## Au$_4$La$_3$Ba (Pm)
DFT-r2SCAN results
remark: metallic, and in good metals electrons carry most of the heat
bulk over shear modulus: 3.68
longitudinal sound speed: 2.90 km/s
transverse sound speed: 1.30 km/s
mean sound speed: 1.46 km/s
Debye temperature: 142 K
minimum lattice thermal conductivity: 0.33 W/(m K)

## BaZnCO$_3$F$_2$ (P6$_3$/m)
DFT-r2SCAN results
bulk over shear modulus: 2.00
longitudinal sound speed: 4.84 km/s
transverse sound speed: 2.65 km/s
mean sound speed: 2.96 km/s
Debye temperature: 380 K
minimum lattice thermal conductivity: 1.0 W/(m K)

## Cd2(OH)3Cl (Pnma)
DFT-r2SCAN results
bulk over shear modulus: 2.46
longitudinal sound speed: 3.69 km/s
transverse sound speed: 1.89 km/s
mean sound speed: 2.12 km/s
Debye temperature: 262 K
minimum lattice thermal conductivity: 0.72 W/(m K)

## In$_2$Pt$_3$RhY$_2$ (P3m1)
DFT-r2SCAN results
remark: metallic, and in good metals electrons carry most of the heat
bulk over shear modulus: 3.12
longitudinal sound speed: 4.08 km/s
transverse sound speed: 1.93 km/s
mean sound speed: 2.17 km/s
Debye temperature: 239 K
minimum lattice thermal conductivity: 0.60 W/(m K)

## Ga$_2$LiKCs$_4$F$_{12}$ (R$\bar{3}$m)
DFT-r2SCAN results
bulk over shear modulus: 2.18
longitudinal sound speed: 3.60 km/s
transverse sound speed: 1.92 km/s
mean sound speed: 2.15 km/s
Debye temperature: 246 K
minimum lattice thermal conductivity: 0.61 W/(m K)

## RhSe$_3$O$_9$ (Cc)
DFT-r2SCAN results
bulk over shear modulus: 2.06
longitudinal sound speed: 4.47 km/s
transverse sound speed: 2.43 km/s
mean sound speed: 2.71 km/s
Debye temperature: 334 K
minimum lattice thermal conductivity: 0.89 W/(m K)

## Au$_4$BaSi$_2$ (Cmmm)
DFT-r2SCAN results
remark: metallic, and in good metals electrons carry most of the heat
bulk over shear modulus: 2.34
longitudinal sound speed: 3.26 km/s
transverse sound speed: 1.70 km/s
mean sound speed: 1.90 km/s
Debye temperature: 207 K
minimum lattice thermal conductivity: 0.50 W/(m K)

## Fe3(SO4)4·2H2O (P21/c)
r²SCAN+U results
bulk over shear modulus: 1.47
longitudinal sound speed: 5.86 km/s
transverse sound speed: 3.51 km/s
mean sound speed: 3.88 km/s
Debye temperature: 524 K
minimum lattice thermal conductivity: 1.5 W/(m K)

## PbBAsO$_5$ (P3$_1$)
DFT-r2SCAN results
bulk over shear modulus: 2.13
longitudinal sound speed: 4.95 km/s
transverse sound speed: 2.66 km/s
mean sound speed: 2.97 km/s
Debye temperature: 378 K
minimum lattice thermal conductivity: 1.0 W/(m K)

## Cs3OCl (Pnma)
r²SCAN+rVV10 results
bulk over shear modulus: 2.47
longitudinal sound speed: 2.57 km/s
transverse sound speed: 1.32 km/s
mean sound speed: 1.47 km/s
Debye temperature: 136 K
minimum lattice thermal conductivity: 0.28 W/(m K)

## Hf$_4$ScN$_5$ (R$\bar{3}$m)
DFT-r2SCAN results
remark: metallic, and in good metals electrons carry most of the heat
bulk over shear modulus: 1.59
longitudinal sound speed: 6.41 km/s
transverse sound speed: 3.75 km/s
mean sound speed: 4.16 km/s
Debye temperature: 548 K
minimum lattice thermal conductivity: 1.5 W/(m K)

## Zn$_4$Rh$_5$W (P4/mmm)
DFT-r2SCAN results
remark: metallic, and in good metals electrons carry most of the heat
bulk over shear modulus: 2.57
longitudinal sound speed: 5.29 km/s
transverse sound speed: 2.68 km/s
mean sound speed: 3.00 km/s
Debye temperature: 375 K
minimum lattice thermal conductivity: 1.0 W/(m K)

## AuAs (P4$_2$/mmc)
DFT-r2SCAN results
remark: metallic, and in good metals electrons carry most of the heat
bulk over shear modulus: 5.95
longitudinal sound speed: 3.35 km/s
transverse sound speed: 1.24 km/s
mean sound speed: 1.41 km/s
Debye temperature: 145 K
minimum lattice thermal conductivity: 0.39 W/(m K)

## ZnCoCa$_2$N (P4/mmm)
DFT-r2SCAN results
remark: metallic, and in good metals electrons carry most of the heat
bulk over shear modulus: 1.63
longitudinal sound speed: 5.59 km/s
transverse sound speed: 3.25 km/s
mean sound speed: 3.60 km/s
Debye temperature: 410 K
minimum lattice thermal conductivity: 0.98 W/(m K)

## GaRhY$_2$ (P2$_1$/m)
DFT-r2SCAN results
remark: metallic, and in good metals electrons carry most of the heat
bulk over shear modulus: 4.87
longitudinal sound speed: 3.97 km/s
transverse sound speed: 1.59 km/s
mean sound speed: 1.80 km/s
Debye temperature: 190 K
minimum lattice thermal conductivity: 0.50 W/(m K)

## Fe$_2$Sr$_3$O$_5$Cl$_2$ (I4/mmm)
r²SCAN+U results
bulk over shear modulus: 1.68
longitudinal sound speed: 5.38 km/s
transverse sound speed: 3.10 km/s
mean sound speed: 3.44 km/s
Debye temperature: 410 K
minimum lattice thermal conductivity: 1.0 W/(m K)